DFT results

When a •N≡Ga3 dangling bond with an added F, near the interface of SiO2 on polar-face GaN (SiO2/GaN interface 2, nitrogen-polar (000-1) orientation of the GaN, 1.1 Å into the GaN) is calculated with r2SCAN (remark: one site in one model; a metastable level in HSE06; a lower structure may be missing; the carrier is trapped on other atoms nearby; the same calculation in HSE06 missed its lab check), the ε(+1/0) − E_VBM, GaN is 0.06 eV.